Simulation summary

Task: estimate the hybrid DFT (HSE06) result for KAgF$_2$ (R-3m).
Answer: computed least direct gap 3.83 eV

Task: estimate the PBE+U result for FeCrSiO$_5$ (C2/c).
Answer: computed least direct gap 1.91 eV

Q: What does r2SCAN+rVV10 give for BeSiN$_2$ (P-3m1)?
A: The computed least direct gap is 5.19 eV.

Q: What does HSEsol give for Be2PdS3 (P42/mmc)?
A: The computed least direct gap is 2.55 eV, the density is 3.96 g/cm³ and the energy above competing phases is 10 meV/atom.

Q: What does DFT (r2SCAN) give for Cs$_3$NiO$_2$(O$_2$)$_2$ (P-1)?
A: The computed least direct gap is 0.60 eV.

Task: estimate the DFT (r2SCAN) result for spinel CdRh$_2$O$_4$.
Answer: computed least direct gap 1.26 eV

Q: What does hybrid DFT (HSE06) give for BiAuS$_2$ (R-3m)?
A: The computed least direct gap is 1.41 eV.

Q: What does hybrid DFT (HSE06) give for Fr4TlIBr4 (P4mm)?
A: The computed least direct gap is 3.48 eV.

Task: estimate the hybrid DFT (HSE06) result for NaPF6 (P-31c).
Answer: computed least direct gap 10.10 eV

Task: estimate the hybrid DFT (HSE06) result for BaBe$_3$Te$_4$ (Ama2).
Answer: computed least direct gap 2.54 eV

Task: estimate the DFT (r2SCAN) result for LiMn2SbTe (P4mm).
Answer: computed least direct gap 1.33 eV

Task: estimate the r2SCAN+rVV10 result for TlP$_6$I (C2).
Answer: computed least direct gap 0.98 eV

Task: estimate the hybrid DFT (HSE06) result for antifluorite K$_2$O (Fm-3m).
Answer: computed least direct gap 3.66 eV

Q: What does hybrid DFT (HSE06) give for Lu(OH)$_2$Br (P2$_1$/m)?
A: The computed least direct gap is 5.37 eV.

Task: estimate the r2SCAN+U result for Zn$_2$Ni$_3$F$_{15}$ (P1).
Answer: computed least direct gap 0.48 eV

Q: What does hybrid DFT (HSE06) give for Mg3SiS4Br2 (I41/amd)?
A: The computed least direct gap is 3.04 eV.